Simulation summary

* 2H-gallium(III) antimonide, (11-20) surface, film thickness 12.9 Å: HSE06@PBE ionization potential 4.84 eV [expt.: GaSb (F-43m): ionisation energy = 4.8 eV (photoemission threshold)]
* BaZn2P2 in I4/mmm, (101) surface, 7.6 Å film: PBEsol E_surf 0.73 J/m2
* ZrN (zirconium(III) nitride) in P63/mmc, #194, (10-10) surface, film thickness 5.5 Å: MACE-MPA-0 (machine-learned potential) E_surf 1.64 J/m2
* MnAuZn2 in P4/mmm: PBEsol B0 137 GPa